First-principles data

ordered MgTe0.5Se0.5 (P-4m2) by HSE06 with spin-orbit coupling where it matters, averaged at 300 K, over all directions → mean hole mass in HSE06 0.74 mₑ
Al2S3 (R-3c) by HSE06 with spin-orbit coupling where it matters, averaged at 300 K, over all directions → mean hole mass in HSE06 0.89 mₑ
ZnBe3Se4 (C2) by HSE06 with spin-orbit coupling where it matters, averaged at 300 K, over all directions → mean hole mass in HSE06 0.60 mₑ
MgZnBe2Te4 (Pc), carriers: holes by HSE06 with spin-orbit coupling where it matters, averaged at 300 K, over all directions → mean hole mass in HSE06 0.53 mₑ
Ag2GeTe2S (Cmc21) by HSE06 with spin-orbit coupling where it matters, averaged at 300 K, over all directions → mean hole mass in HSE06 1.16 mₑ
CdGa2P4H4 (I-4) by HSE06 with spin-orbit coupling where it matters, averaged at 300 K, over all directions → mean hole mass in HSE06 0.83 mₑ
Ag2Al4AsPS4 (Pmc21), carriers: holes by HSE06 with spin-orbit coupling where it matters, averaged at 300 K, over all directions → mean hole mass in HSE06 0.60 mₑ
MgZn2BeTe4 (Pmn21), carriers: holes by HSE06 with spin-orbit coupling where it matters, averaged at 300 K, over all directions → mean hole mass in HSE06 0.55 mₑ
InAl3P4 (P-43m) by HSE06 with spin-orbit coupling where it matters, averaged at 300 K, over all directions → mean hole mass in HSE06 0.74 mₑ
ordered Cd0.2Zn0.8Te (P3m1) by HSE06 with spin-orbit coupling where it matters, averaged at 300 K, over all directions → mean hole mass in HSE06 0.42 mₑ
CdSiP2 (Pna21), carriers: holes by HSE06 with spin-orbit coupling where it matters, averaged at 300 K, over all directions → mean hole mass in HSE06 0.49 mₑ; vs observed: CdSiP2 (chalcopyrite, I-42d): hole mass 0.7 m_e
BaCu2SiTe4 (P3121), carriers: holes by HSE06 with spin-orbit coupling where it matters, averaged at 300 K, over all directions → mean hole mass in HSE06 0.49 mₑ